SrY₄Pt₄ (#12) was studied in PBEsol, where its N(E) within ~0.4 eV of E_F equals 0.681 states/eV per atom.